Computed values

bare monoclinic HfO2(001), surface Hf atom (bonded to 6 O; 0.9 Å below the adsorbate-free surface's top heavy atom) beside intact adsorbed SiF4, coverage 0.95 per nm² by r2SCAN+rVV10 (remark: the surface is metastable, as it has a lower form; at best metastable, as a reacted form is lower; a bond of the surface opens) => shortest Hf–O bond length 2.02 Å, longest Hf-O bond distance 2.26 Å